Computed values

According to HSE06@PBE, a SnGe2O6(001) slab [C2/c] (7.9 Å thick film) has an ionization potential of 8.5 eV.